crystal  case  functional  remark  result
SiOC(CH3)(CHC(CH3)(O))(ads) on Rh(211)  -  rev-vdW-DF2  this method missed its lab check  formation energy (against CH4(g), H2O(g), SiH4(g) and H2(g)) 0.82 eV
Ru(cyclo[CCHCHCHCH]) adsorbed on Ru(0001) precovered with 3.9 N per nm²  1.02 nm² cell  optB88-vdW//rev-vdW-DF2  the same calculation in rev-vdW-DF2 missed its lab check on clean surfaces; the layer rearranges into a higher form than its reference, and a lower one may exist; the search may have missed a lower arrangement of the layer  formation energy (against Ru(s), CH4(g) and H2(g)) 6.09 eV
CH2CH(C)O adsorbed on the Mo(111) surface  -  optB88-vdW//rev-vdW-DF2  the same calculation in rev-vdW-DF2 missed its lab check  formation energy (against CH4(g), H2O(g) and H2(g)) 1.79 eV
CHNH/NiSi(010) (Ni/Si-terminated, axis convention b < a < c)  -  RPBE//rev-vdW-DF2  the same calculation in rev-vdW-DF2 missed its lab check  formation energy (against CH4(g), NH3(g) and H2(g)) 1.45 eV
substitutional chlorine impurity (Cl_O) in low-density (5.24 g cm⁻³) amorphous InGaZnO4  at an O site originally bonded to Ga at 1.82 Å, In at 2.15 Å, In at 2.19 Å, Fermi level at the conduction band minimum, against ½Cl2 and ½O2  HSE06 (relaxed in HSE06)  a learned potential made the glass; not checked against measurements; one site in one model  formation energy (charge +1) 1.45 eV
Al(N(CH3)2)(EtCp) adsorbed on Al/Co-terminated CoAl(110)  -  optB88-vdW//rev-vdW-DF2  the same calculation in rev-vdW-DF2 missed its lab check  formation energy (against Al(s), CH4(g), NH3(g) and H2(g)) 5.71 eV
Ta(CH3O)3 adspecies on the Si termination of TaSi2(10-12)  -  r2SCAN+rVV10//rev-vdW-DF2  the same calculation in rev-vdW-DF2 missed its lab check; the surface itself rearranges  formation energy (against Ta(s), CH4(g), H2O(g) and H2(g)) -0.33 eV
interstitial H near the interface of amorphous Al2O3 on amorphous InGaZn4O7  4.4 Å into the amorphous InGaZn4O7 from interface 2, bonded to 1 O at charge +1, bonded to 1 In + 1 Zn at charge -1, Fermi level at the VBM of amorphous InGaZn4O7, against H2 molecules  HSE  one site in one model; not checked against measurements  formation energy (charge +1) -2.82 eV
peroxide defect formed by hole self-trapping (charge state +2) in a-In2O3  on atoms within a few Å of an O site at the top of the valence band, originally bonded to In at 2.06 Å, In at 2.10 Å, In at 2.12 Å, Fermi level at the conduction band minimum, against the perfect film  HSE  a learned potential made the glass; not checked against measurements, and a related check on crystals missed; one site in one model; includes a lasting rearrangement of the glass  formation energy (charge +2) 2.04 eV
an interstitial O2 molecule in amorphous In-Zn oxide (In:Zn = 5:1)  at a site beside a void where it rests at charge 0 as a triplet O2 molecule, with O bonded to no metal, and O bonded to no metal, Fermi level at the conduction band minimum, against O2 gas  HISS  a learned potential made the glass; not checked against measurements, and a related check on crystals missed; without dispersion; one site in one model  formation energy (charge 0) 1.44 eV; formation energy (charge -1) 0.86 eV; formation energy (charge -2) 0.50 eV
atomic Ni adsorbed on Al/Ni-terminated NiAl(110) precovered with 5.3 Al(CH3) per nm²  0.94 nm² cell  r2SCAN+rVV10//rev-vdW-DF2  the same calculation in rev-vdW-DF2 missed its lab check on clean surfaces  formation energy (against Ni(s)) -0.41 eV; change in adsorption energy from the clean surface (positive if weaker) -1.61 eV
Mo((CH3)3CN)2(N(CH3)2)(NH) adsorbed on Mo/N-terminated β-Mo2N(001)  -  r2SCAN+rVV10//rev-vdW-DF2  the same calculation in rev-vdW-DF2 missed its lab check; the program warned about an electronic state  formation energy (against Mo(s), CH4(g), NH3(g) and H2(g)) 3.82 eV
CHCCH adspecies on the Si termination of CoSi2(111)  -  optB88-vdW//rev-vdW-DF2  the same calculation in rev-vdW-DF2 missed its lab check  formation energy (against CH4(g) and H2(g)) 4.26 eV
interstitial H near the interface of amorphous HfO2 on amorphous In2O3  0.9 Å into the amorphous HfO2 from interface 2, bonded to 1 O at charge +1, bonded to 2 In at charge -1, Fermi level at the VBM of amorphous In2O3, against H2 molecules  HSE  one site in one model; not checked against measurements  formation energy (charge -1) 4.27 eV
CH3N(CH2)NH2 adsorbed on the Ir(111) surface  -  optB88-vdW//rev-vdW-DF2  the same calculation in rev-vdW-DF2 missed its lab check  formation energy (against CH4(g), NH3(g) and H2(g)) 1.67 eV
F interstitial in 1:1:2 (In:Ga:Zn) amorphous In-Ga-Zn oxide  at a site where it rests at charge -1 as a fluoride ion, with F bonded to Zn at 2.00 Å, Ga at 2.10 Å, Zn at 2.14 Å, Fermi level at the conduction band minimum, against ½F2  HSE  a learned potential made the glass; not checked against measurements; one site in one model; includes a lasting rearrangement of the glass  formation energy (charge -1) -2.80 eV
Cl interstitial in 2:1:2 (In:Ga:Zn) amorphous In-Ga-Zn oxide  at a site where it rests at charge -1 as a chloride ion, with Cl bonded to Zn at 2.57 Å, In at 2.58 Å, Fermi level at the conduction band minimum, against ½Cl2  DD-PBE0  a learned potential made the glass; not checked against measurements; one site in one model  formation energy (charge -1) -1.67 eV
Si-terminated PtSi(011) with adsorbed cyclo[CCH2CHCHCHCHCHCH] (axes b < a < c)  -  rev-vdW-DF2  this method missed its lab check  formation energy (against CH4(g) and H2(g)) 7.97 eV
oxygen interstitial near the heterointerface of an amorphous HfO2 film on amorphous In3GaZn2O8  5.9 Å into the amorphous HfO2 from interface 1, bonded to 2 Hf + 1 O at charge +2, bonded to 3 Hf at charge -2, Fermi level at the VBM of amorphous In3GaZn2O8, against O2 molecules  HSE  one site in one model; includes a wider rearrangement of the stack; the defect moves or rebonds away from this site; not converged with the cell's size; not checked against measurements  formation energy (charge +2) 0.13 eV; formation energy (charge -2) 3.61 eV
a-InGaZnO (In:Ga:Zn = 3:2:1) with one O atom replaced by Cl  at an O site originally bonded to Ga at 1.82 Å, Zn at 1.88 Å, In at 2.14 Å, Fermi level at the conduction band minimum, against ½Cl2 and ½O2  HSE  a learned potential made the glass; not checked against measurements; one site in one model  formation energy (charge +1) 2.09 eV; formation energy (charge -1) 4.06 eV
a-InGaZnO (In:Ga:Zn = 2:1:1) with one O atom replaced by F  at an O site originally bonded to Ga at 1.87 Å, In at 2.10 Å, In at 2.25 Å, Fermi level at the conduction band minimum, against ½F2 and ½O2  HSE06 (relaxed in HSE06)  a learned potential made the glass; not checked against measurements; one site in one model  formation energy (charge +1) -1.11 eV; formation energy (charge -1) 0.73 eV
Ti(CH3) adsorbed on Al-terminated γ-TiAl(110)  -  RPBE//rev-vdW-DF2  the same calculation in rev-vdW-DF2 missed its lab check; may include the slab's own magnetism  formation energy (against Ti(s), CH4(g) and H2(g)) 0.70 eV
O interstitial in 2:3:1 (In:Ga:Zn) amorphous In-Ga-Zn oxide  at a site where it rests at charge 0 as a peroxide ion, with O bonded to Ga at 1.93 Å, In at 2.18 Å, In at 2.41 Å, and O bonded to Ga at 2.04 Å, Ga at 2.25 Å, Fermi level at the conduction band minimum, against ½O2  HISS  a learned potential made the glass; not checked against measurements, and a related check on crystals missed; one site in one model  formation energy (charge 0) 1.07 eV; formation energy (charge -2) -2.10 eV
CH2 adsorbed on C49 TiSi2(021) with Si termination (a < c < b setting)  -  optB88-vdW//rev-vdW-DF2  the same calculation in rev-vdW-DF2 missed its lab check  formation energy (against CH4(g) and H2(g)) 0.57 eV